Computed values

## single Au atom adsorbed at a close-packed step of Nb(110)
RPBE results
remark: the same calculation in r2SCAN+rVV10 missed its lab check on metal adatoms; the slab's magnetism may be an artefact
adsorption energy at the step's foot, from the free atom (negative if bound): -3.699 eV

## single Ni adatom at a square-microfacet (A-type) step on the Al(111) surface
RPBE results
remark: the same calculation in r2SCAN+rVV10 missed its lab check on metal adatoms; the adatom is metastable, as it's lower once it enters or rearranges the surface
adsorption energy at the step's foot, from the free atom (negative if bound): -4.661 eV

## single Sn adatom at a square-microfacet (A-type) step on the Ni(111) surface
RPBE results
remark: the same calculation in r2SCAN+rVV10 missed its lab check on metal adatoms
adsorption energy at the step's foot, from the free atom (negative if bound): -4.331 eV